1. KNaRu₂O₆ (P4/mmm, #123): r2SCAN magnetic moment per atom 0.00 μB/atom
2. ZnRh2O5 (Cc): r2SCAN (remark: the magnetic order is undecided) magnetic moment per atom 0.22 μB/atom